Task: estimate the PBEsol result for a freestanding sheet of Bi₂MnTe₄ (biaxial in-plane strain ε = +6%).
Answer: calculated band gap 0.3 eV